With r2SCAN+rVV10, we obtain for CuSeO₄·5H₂O (P1̄) a distance to the convex hull of 0.0 meV/atom, a cohesive energy of the solid of 3.64 eV per atom and a ρ of 2.70 g/cc. When it is measured, the density is 2.559 g/cm³ (triclinic).
Calculations on C₅H₇ClN₂NiO₄ (Pna2₁) with r2SCAN+rVV10 yield a distance to the convex hull of 172 meV/atom, a cohesive energy of the solid of 4.71 eV per atom and a ρ of 2.00 g/cc.